Simulation summary

Crystal	Symmetry	Functional	Energy of formation [eV per atom]
BaNiRuGe₂	I4̄m2	r2SCAN+rVV10	-0.52